Computed values

amorphous HfO2 with 6.7 OH per nm², then modified (added HCl: 0.8 per nm²), recoil ejection of Cl from the surface, single recoil event of 6.928 eV, Cl knocked outward at 0° to the surface normal, starting 1.27 Å below the highest atom, 1 Cl-Hf bond to the substrate, 1.19 nm² supercell at 0 K
functional: r²SCAN molecular dynamics
remark: a learned potential made the glass
gain in potential energy (at 67.2 fs): 3.04 eV